Computed values

Q: What does r²SCAN+U give for Mg14ZnMnO16 in Pmmm?
A: The mean vibrational wavenumber of the Mg sublattice is 343 cm⁻¹, the mean vibrational wavenumber of the Zn sublattice is 189 cm⁻¹, the mean vibrational wavenumber of the Mn sublattice is 228 cm⁻¹ and the mean vibrational wavenumber of the O sublattice is 437 cm⁻¹.

Q: What does r²SCAN+rVV10 give for Rb$_{2}$S in #62?
A: The mean vibrational wavenumber of the Rb sublattice is 73 cm⁻¹ and the mean vibrational wavenumber of the S sublattice is 151 cm⁻¹.

Q: What does r²SCAN give for Nb$_{2}$O$_{3}$ in #148?
A: The mean vibrational wavenumber of the Nb sublattice is 249 cm⁻¹ and the mean vibrational wavenumber of the O sublattice is 433 cm⁻¹.

Task: estimate the r²SCAN result for Cu$_{2}$O$_{3}$ in #43.
Answer: mean vibrational wavenumber of the Cu sublattice 266 cm⁻¹ and mean vibrational wavenumber of the O sublattice 474 cm⁻¹